FeSi-type RuSi, tellurium on the silicon site (TeSi) by DD-RSH-CAM (remark: a further charge may be stable; a charge may not be stable; this method missed its lab check) → highest stable charge 2 e
γ-InSe (space group R3m), sodium interstitial defect (Na$_{\mathrm{i}}$) by r²SCAN+rVV10 with HSE06 band edges (remark: a lower state may be missing) → highest stable charge 1 e, lowest stable charge 0.00 e
zinc-blende AlAs (space group F-43m), interstitial Ru by r²SCAN with HSE06 band edges (remark: a lower state may be missing) → highest stable charge 2 e, lowest stable charge 0.00 e
zinc-blende Ge$_{0.5}$Si$_{0.5}$ (space group F$\bar{4}$3m), sodium interstitial defect (Na$_{\mathrm{i}}$) by DFT-HSE06 (remark: a lower state may be missing; this method missed its lab check) → highest stable charge 1 e, lowest stable charge 0.00 e
polar orthorhombic ZrO$_2$, arsenic on the zirconium site (AsZr) by r²SCAN with HSE06 band edges (remark: this method missed its lab check) → highest stable charge 1 e, lowest stable charge -1 e
1T-HfS$_2$, hydrogen on the sulfur site (HS) by DFT-HSE06 (remark: a further charge may be stable; this method missed its lab check) → highest stable charge 1 e, lowest stable charge 0.00 e
ordered Hf$_{0.5}$Zr$_{0.5}$O$_2$ (space group Cmmm), fluorine interstitial defect (F$_{\mathrm{i}}$) by r²SCAN with HSE06 band edges (remark: a lower state may be missing; the guest may have taken a host atom's site) → highest stable charge 1 e
corundum (Al$_2$O$_3$), fluorine interstitial defect (F$_{\mathrm{i}}$) by DD-RSH-CAM (remark: a lower state may be missing; the carriers may be the host's own; a charge may not be stable; this method missed its lab check) → highest stable charge 3 e
B1 MgO, rhodium on the magnesium site (RhMg) by DD-RSH-CAM (remark: the carriers may be the host's own; a charge may not be stable) → highest stable charge 3 e
β-Si$_3$N$_4$ (space group P6$_3$/m), cerium on the silicon site (CeSi) by r²SCAN with HSE06 band edges (remark: the carriers may be the host's own; a charge may not be stable; a further charge may be stable; not checked against measurements) → highest stable charge 1 e
monoclinic HfO$_2$, boron on the hafnium site (BHf) by DD-RSH-CAM (remark: this method missed its lab check) → highest stable charge 3 e, lowest stable charge -1 e
c-In$_2$O$_3$, boron on the oxygen site (BO) by DFT-HSE06 → highest stable charge 5 e, lowest stable charge 0.00 e
romarchite (SnO), iron interstitial defect (Fe$_{\mathrm{i}}$) by r²SCAN+rVV10 with HSE06 band edges (remark: a lower state may be missing; a further charge may be stable; this method missed its lab check) → highest stable charge 1 e, lowest stable charge 0.00 e
wurtzite CdS (space group P63mc), W on Cd's site by DFT-HSE06 (remark: a charge may not be stable; a further charge may be stable) → highest stable charge 3 e
wurtzite BeO (space group P6$_3$mc), antimony on the beryllium site (SbBe) by DFT-HSE06 → highest stable charge 3 e, lowest stable charge -5 e
alpha-Ga$_2$O$_3$ (space group R$\bar{3}$c), carbon on the oxygen site (CO) by r²SCAN with HSE06 band edges (remark: a further charge may be stable) → highest stable charge 4 e, lowest stable charge -2 e
tetragonal BaTiO3 (space group P4mm), Ru on Ba's site by DFT-HSE06 (remark: the perfect host is probably unstable at 0 K; a charge may not be stable; a further charge may be stable; the carriers may be the host's own) → highest stable charge 6 e
3C-SiC (space group F$\bar{4}$3m), silver on the silicon site (AgSi) by r²SCAN with HSE06 band edges (remark: a lower state may be missing) → highest stable charge 1 e
ZrSiO4 (space group I41/amd), Au on Si's site by r²SCAN with HSE06 band edges → highest stable charge 1 e, lowest stable charge -3 e
3R-MoS$_2$ (space group R3m), silicon on the molybdenum site (SiMo) by DD-RSH-CAM → highest stable charge 0.00 e, lowest stable charge -2 e
ordered In$_{0.25}$Al$_{0.75}$P (space group P$\bar{4}$3m), silver on the aluminum site (AgAl), an ordered alloy by DFT-HSE06 → highest stable charge 1 e, lowest stable charge -2 e
GaInZnO$_4$ (space group R3m), aluminum on the zinc site (AlZn) by r²SCAN with HSE06 band edges (remark: a further charge may be stable; this method missed its lab check) → highest stable charge 1 e, lowest stable charge 0.00 e
CuAu-I Ga$_{0.5}$Al$_{0.5}$As, phosphorus on the gallium site (PGa), an ordered alloy by DFT-HSE06 → highest stable charge 2 e, lowest stable charge -1 e
wurtzite InN (space group P6$_3$mc), hafnium on the indium site (HfIn) by DFT-HSE06 (remark: a further charge may be stable; this method missed its lab check) → highest stable charge 1 e, lowest stable charge 0.00 e